Simulation summary

Formula & Case & Theory & Remark & Enthalpy at 298 K relative to the separated reactants [kJ/mol] \\
\hline
product complex formed when Zr(N(CH$_{3}$)$_{2}$)4 is protonolyzed by HCl in the gas phase to Zr(N(CH$_{3}$)$_{2}$)3Cl and HN(CH$_{3}$)$_{2}$ & multiplicity: singlet & PW6B95-D3(BJ)//ωB97X-D3(BJ) & not checked against measurements & -182.3 \\
the reactant complex of the gas-phase protolysis AlF2I + HI → AlFI2 + HF & singlet & ωB97M-V//ωB97X-D3(BJ) & not checked against measurements & -35.0 \\
reactant complex of the gas-phase ligand exchange MoHCp(CO)3 + AlCl3 → MoHCl(CO)3 + AlCpCl2 & multiplicity: singlet & PW6B95-D3(BJ)//ωB97X-D3(BJ) & not checked against measurements & -76.3 \\
reactant complex of the gas-phase reaction MoO2(acac)2 + cyclo[NHSiH2NHSiH2] → MoO2(NHSiH2NHSiH2OC(CH3)(CHC(O)(CH3)))(acac) & singlet; second reactant: a molecular model of a silazane ring of two Si; surface modeled: silicon nitride; acac: acetylacetonate & ωB97M-V//ωB97X-D3(BJ) & not checked against measurements; a structure keeps a stray imaginary mode & -32.5 \\
the product complex of the gas-phase protolysis Mo((CH3)3CN)2(N(CH3)2)2 + HI → Mo((CH3)3CN)2(N(CH3)2)I + HN(CH3)2 & singlet & ωB97M-V//ωB97X-D3(BJ) & not checked against measurements & -133.4 \\
entrance-channel complex of the gas-phase InCl2F + HF → InClF2 + HCl protolysis & spin multiplicity 1 & PBE0-D3(BJ)//ωB97X-D3(BJ) & not checked against measurements & -38.6 \\
reactant complex of the gas-phase oxidative addition Rh(C2H4)Cp + H2S → RhH(C2H4)Cp(SH) & multiplicity: singlet & r2SCAN-D4//ωB97X-D3(BJ) & not checked against measurements & -120.4 \\
the product complex of the gas-phase abstraction Al(N(CH3)2)3 + NH2 → Al(CH3NCH2)(N(CH3)2)2 + NH3 & doublet & PW6B95-D3(BJ)//ωB97X-D3(BJ) & not checked against measurements & -171.3 \\
product-side complex on the gas-phase ligand-exchange pathway from SiCl$_{3}$CH$_{3}$ + Al(CH$_{3}$)$_{3}$ to SiCl$_{2}$(CH$_{3}$)$_{2}$ + Al(CH$_{3}$)$_{2}$Cl & multiplicity: singlet & ωB97M-V//ωB97X-D3(BJ) & not checked against measurements & -130.8 \\
the reactant complex of the gas-phase abstraction RuH2(PF3)4 + CH3 → RuH(PF3)4 + CH4 & doublet & ωB97M-V//ωB97X-D3(BJ) & not checked against measurements & -3.7 \\
product complex of the gas-phase protolysis Hf(N(CH3)2)3Cp + HCl → Hf(N(CH3)2)2CpCl + HN(CH3)2 & multiplicity: singlet & ωB97M-V//ωB97X-D3(BJ) & not checked against measurements & -158.6 \\
encounter complex of the gas-phase protolysis NiCl$_{2}$ + CH$_{3}$C(O)OH → Ni(CH$_{3}$C(O)O)Cl + HCl & spin triplet & ωB97M-V//ωB97X-D3(BJ) & not checked against measurements & -109.8 \\
reactant complex of the gas-phase abstraction Rh(C2H4)2(acac) + NH2 → Rh(CH3C(O)CHC(CH2)O)(C2H4)2 + NH3 & doublet; acac: acetylacetonate & PBE0-D3(BJ)//ωB97X-D3(BJ) & not checked against measurements & -46.3 \\
entrance-channel complex of the protolysis TaBr5(g) + (CH3)2NNH2(g) → Ta(CH3N(CH3)NH)Br4(g) + HBr(g) & spin multiplicity 1 & PW6B95-D3(BJ)//ωB97X-D3(BJ) & not checked against measurements & -109.3 \\
the reactant complex of the gas-phase abstraction Ru(Me-amd)2(CO)2 + OH → Ru(CH3NC(CH3)NCH2)(Me-amd)(CO)2 + H2O & doublet; Me-amd: N,N'-dimethylacetamidinate & ωB97M-V//ωB97X-D3(BJ) & not checked against measurements & -31.2 \\
reactant-side complex (gas-phase protolysis, IrF$_{6}$ + CH$_{3}$SH → Ir(CH$_{3}$S)F$_{5}$ + HF) & 2S + 1 = 4 & PBE0-D3(BJ)//ωB97X-D3(BJ) & not checked against measurements; strong spin-orbit coupling is left out & -62.5 \\
reactant-side complex (gas-phase protolysis, BCl$_{2}$OH + H$_{2}$O → BCl(OH)$_{2}$ + HCl) & multiplicity: singlet & PW6B95-D3(BJ)//ωB97X-D3(BJ) & not checked against measurements & -29.7 \\
ligand-exchange intermediate for ScBr$_{3}$(g) + In(CH$_{3}$)$_{3}$(g) → Sc(CH$_{3}$)Br$_{2}$(g) + In(CH$_{3}$)$_{2}$Br(g) & total spin 0, having both the existing and the new bonds & PBE0-D3(BJ)//ωB97X-D3(BJ) & not checked against measurements & -135.5 \\
reactant adduct in the vapor-phase ligand-exchange step Ni(C$_{2}$H$_{5}$)Cl + Zn(C$_{2}$H$_{5}$)$_{2}$ → Ni(C$_{2}$H$_{5}$)$_{2}$ + Zn(C$_{2}$H$_{5}$)Cl & multiplicity: singlet & ωB97M-V//ωB97X-D3(BJ) & not checked against measurements & -68.2 \\
product complex of the gas-phase ligand exchange Cu(P(CH3)3)(acac) + SiH2Cl2 → Cu(P(CH3)3)Cl + SiH2ClOC(CH3)(CHC(CH3)(O)) & singlet; acac: acetylacetonate & PBE0-D3(BJ)//ωB97X-D3(BJ) & not checked against measurements & -91.0 \\
product complex of the gas-phase protolysis Co(Me-amd)2 + HCOOH → Co(Me-amd)(HCOO) + HMe-amd & quartet; HMe-amd: N,N'-dimethylacetamidine, Me-amd: N,N'-dimethylacetamidinate & PBE0-D3(BJ)//ωB97X-D3(BJ) & not checked against measurements & -130.9 \\
precursor complex for gas-phase protolysis, WO$_{2}$Cl$_{2}$ + CH$_{3}$CH(CH$_{3}$)OH → WO$_{2}$(CH$_{3}$CH(CH$_{3}$)O)Cl + HCl & multiplicity: singlet & r2SCAN-D4//ωB97X-D3(BJ) & not checked against measurements & -57.9 \\
the product complex of the gas-phase ligand exchange Mo(C2H5)Cl3 + Zn(C2H5)2 → Mo(C2H5)2Cl2 + Zn(C2H5)Cl & triplet & PW6B95-D3(BJ)//ωB97X-D3(BJ) & not checked against measurements & -121.8 \\
reactant complex of the gas-phase abstraction Al(CH3CH(CH3)O)(CH3)2 + Cl → Al(CH3CH(CH3)O)(CH2)(CH3) + HCl & calculated as a doublet & PW6B95-D3(BJ)//ωB97X-D3(BJ) & not checked against measurements & -196.7 \\